DFT results

W4Ir5Zn [P4/mmm] by MACE-MPA-0 (machine-learned potential) (remark: without LO-TO splitting) → ω$_{max}$(Γ) 207 cm-1
tetragonal Ag1 Hf1 Zn1 [P4/nmm] by DFT (PBEsol) (remark: without LO-TO splitting) → ω$_{max}$(Γ) 174 cm-1
monoclinic Cr1 I1 Te2 [C2/m] by rVV10 (remark: without LO-TO splitting) → ω$_{max}$(Γ) 233 cm-1
NiAgCu4 [P-3m1] by MACE-MPA-0 (machine-learned potential) (remark: without LO-TO splitting) → ω$_{max}$(Γ) 249 cm-1